At the HSE06 level, an O vacancy with added H and F near the interface of amorphous SiO₂ on amorphous InGaZnO₄ (1.2 Å deep in a-InGaZnO₄, measured from interface 2) (remark: one site in one model; a metastable level; the glass itself may hold the carrier; this method missed its lab check) shows a (+1/0) charge transition level above the a-InGaZnO₄ VBM of 2.09 eV.
According to HSE06, Al substituting for Ga, with F added, near the a-Al₂O₃/a-InGaZnO₄ interface (0.4 Å deep in a-InGaZnO₄, measured from interface 1) (remark: one site in one model; a metastable level; the glass itself may hold the carrier; includes a wider rearrangement of the stack; involves a charge at which the stack's own anions bond to each other; this method missed its lab check) has a (+2/+1) charge transition level above the a-InGaZnO₄ VBM of 2.23 eV.